formula & symmetry & case & functional & lowest ω_opt(Γ) (< 0 if imaginary) [cm⁻¹] \\
\hline
InGa3P3As & Amm2 & +1% uniaxial strain along [001], other dimensions held & DFT-PBEsol & 57.19 \\